Computed values

We ran GGA-PBEsol on substitutional Au on the Rh site in triclinic Sr5RhAg2 [P-1, No. 2] (sublattice concentration 1/4) and found that its substitution energy is -1.23 eV.
When a two-dimensional structure of monoclinic SnPtS3Se [Cm, No. 8] (1 ML) is calculated with r2SCAN+D3(BJ) (remark: doubtful), the ionization energy is 6.45 eV.
We ran PBEsol+SOC on triclinic Pt7Ni4 [P-1, No. 2] and found that its magnetic moment is 0.37 μB per atom.
We ran r2SCAN+D3(BJ) on trigonal ordered ZrS1.75Se0.25 [P3m1, No. 156] and found that its calculated widest gap near the Fermi level is 0.809 eV and its calculated gap between filled and empty levels is 0.809 eV.
We ran HSE06 on monoclinic Ni2Fe2Co2Pd [Pm, No. 6] (remark: doubtful: it includes the strain energy of another functional's geometry) and found that its formation energy is -0.08 eV per atom.
When a (111)-oriented fluorite-type uranium dinitride surface (15.1 Å thick) is calculated with rSCAN, the ionization energy is 5.66 eV.
We ran r²SCAN on a neutral missing Rh atom in tetragonal YZnRhGe2 [I-4m2, No. 119] (supercell of 25 atoms) and found that its mean outward shift of the defect site's first shell of neighbours is -0.040 Å and its largest shift of a host atom is 0.053 Å.
We ran SevenNet-l3i5+D3(BJ) (machine-learned potential) on substitutional N on the O site (next to 1 Ge, 1 Hf and 1 Si) in orthorhombic HfGeSi2O8 [Cmm2, No. 35] (sublattice concentration 1/16) and found that its substitution energy is 4.68 eV.